DFT results

According to DFT (LDA), wurtzite AlN with Sr on 4.17% of the cation sites and Si on 4.17% of the cation sites (stress-free, one quasi-random Al44Sr2Si2N48 cell, uniform polarization reversal through the layered hexagonal structure) (remark: the same calculation in r2SCAN+rVV10 missed its lab check; real films switch at far lower fields) has an intrinsic coercive field from the path's steepest slope (forward) of 31.6 MV/cm and an intrinsic coercive field from the path's steepest slope (backward) of 32.4 MV/cm.